TaNb3Sb4 (Fdd2) by PBE -> ρ_calc 9.161 g/cm^3, ⟨dNN⟩ 2.805 Å, lattice parameter a 7.441 Å, length of lattice vector b 7.514 Å, lattice constant c 24.55 Å
TiRuO3 (R3c), ε_[0001] = +1%, uniaxial by r2SCAN -> mean transverse strain ε_trans -0.499 %
famatinite-type Ga3AlAs4, +1% (100) biaxial strain by PET-OMat-S (machine-learned potential) -> lowest zone-centre optic mode frequency (negative when imaginary) 77.39 cm-1
In6PAs3Sb2 (Pmm2) by PET-MAD-S 1.6+D3(BJ) (machine-learned potential) -> lowest zone-centre optic mode frequency (negative when imaginary) 33.65 cm-1